Simulation summary

We ran r²SCAN+D3(BJ)-ATM on Mo3CP (Cmcm) and found that its average DOS within approximately ±0.4 eV of the Fermi level is 0.650 states/eV per atom.

When Ga3AlBAs5 (Imm2) is calculated with PBEsol, the bulk elastic modulus is 79 GPa.

When LaScPtNiZn4 (Amm2) is calculated with HSE06, the theoretical band gap is 0.0 eV.

When Ge incorporated on the B sublattice (GeB) in SrB2PtO6 (R-3) (dopant: Ge, 7.14%) is calculated with r²SCAN+D3(BJ), the net spin magnetisation per cell is 1 μB and the highest spin magnetic moment among all atomic sites is 0.184 μB.

When VIrCo (P63/mmc) is calculated with r²SCAN+SOC, the average DOS within approximately ±0.4 eV of the Fermi level is 0.701 states/eV per atom.

When a neutral Si monovacancy (VSi) (site 4 of 9) in SnSi3 (P3m1) (Si-rich environment, 36 atoms per supercell) is calculated with HSE06 (remark: doubtful: it includes the strain energy of another functional's geometry), the formation energy E_f is 4.0 eV.

When Ti substituting for Ag in α-AgGaO2 (R-3m) (1 in 7) is calculated with SCAN+rVV10 (remark: doubtful: the moment doesn't fit the electron count, so bands are partly filled on this k-mesh), the net spin magnetisation per cell is 2.534 μB and the highest spin magnetic moment among all atomic sites is 1.434 μB.

We ran MVS on the (010) surface of La2OS2 (Cmc21) (15.3 Å film) and found that its CBM depth below vacuum is 2.5 eV.

When W4Ni9 (R-3m) is calculated with r2SCAN, the average DOS within approximately ±0.4 eV of the Fermi level is 1.101 states/eV per atom.

When Pb4Sn4Se3Te5 (Cm) is calculated with PET-OMat-S (machine-learned potential), the GH is 15.78 GPa, the polycrystalline Young's modulus (Hill) is 40.34 GPa and the VRH Poisson's ratio is 0.279.

We ran PBEsol+DMFT on the TiNbO4 (100) surface (Pmma) (7.8 Å thick layer) and found that its largest local d moment surviving at long times in the paramagnet is 0.859 μB and its largest instantaneous d-electron local moment is 1.498 μB.

When O substituting for S (site 2 of 5) in Hf4S5Se2Te (Cm) (1 in 20) is calculated with HSE06+D3(BJ) (remark: doubtful: the average over energy may be far from the value at the Fermi level itself, and can even change the other way), the average DOS within approximately ±0.4 eV of the Fermi level is 0.070 states/eV per atom.

When a neutral Sc-on-Rh antisite (ScRh) (site 2 of 2) in LaSc5Rh4 (P4/mmm) (supercell of 40 atoms) is calculated with r2SCAN, the average outward breathing displacement of the defect's nearest neighbours is 0.110 Å and the max. displacement of host atoms is 0.117 Å.

We ran rev-vdW-DF2 on a neutral Ta monovacancy (VTa) (site 1 of 2) in PtSnTa2Se8 (P3m1) (supercell of 36 atoms) and found that its average DOS within approximately ±0.4 eV of the Fermi level is 0.369 states/eV per atom.

We ran r2SCAN on MgSc2Zn (P4/mmm) and found that its average DOS within approximately ±0.2 eV of the Fermi level is 0.913 states/eV per atom.

When the Bi2OSF2 (110) surface (Pmc2_1) (6.9 Å thick layer) is calculated with LDA, the CBM depth below vacuum is 4.5 eV.

We ran SOGGA on Pt7Al (Fm-3m) and found that its average DOS within approximately ±0.4 eV of the Fermi level is 0.960 states/eV per atom.

We ran r2SCAN on Ti incorporated on the Nb sublattice (TiNb) (14-fold site) in Nb3N (Pnma) (1 out of 24) and found that its average DOS within approximately ±0.4 eV of the Fermi level is 0.509 states/eV per atom.

We ran PBEsol on Fe incorporated on the Ir sublattice (FeIr) in SrIr2O6 (P-31m) (1 out of 6) (remark: doubtful: two programs disagree under PBEsol) and found that its net spin magnetisation per cell is 4.606 μB.

We ran PBEsol on Rb2MgCrH6 (P-3m1) and found that its elastic constant C44 is 5.42 GPa, its max. Γ phonon freq. (computed cell) is 1431 cm⁻¹, its VRH Poisson's ratio is 0.251, its polycrystalline longitudinal sound velocity is 3.607 km s⁻¹, its transverse elastic wave velocity in the polycrystal is 2.080 km s⁻¹ and its elastic Debye temperature θD is 275.0 K.

We ran r²SCAN+SOC on the Ti2Ta (10-11) surface (P6/mmm) (6.8 Å thick layer) (remark: doubtful: a label or description may not fit the structure that was computed) and found that its electron work function is 4.5 eV.

We ran MVS on a neutral Nb monovacancy (VNb) (site 3 of 3) in Nb2SSe3 (P-6m2) (supercell of 36 atoms) (remark: doubtful: the cells may differ in a second way, such as a distortion that only some of them made, so their differences needn't come from the stated change) and found that its average DOS within approximately ±0.4 eV of the Fermi level is 0.703 states/eV per atom.

We ran MACE-MPA-0 (machine-learned potential) on the MgZn5O6 (100) surface (C2/m) (12.8 Å thick layer) and found that its E_surf is 0.6 J m⁻².

We ran MACE-MPA-0 (machine-learned potential) on a neutral Sr vacancy in SrPdAg4 (P-6m2) (36-atom cell, from the pure elements) and found that its formation energy E_f is 2.9 eV.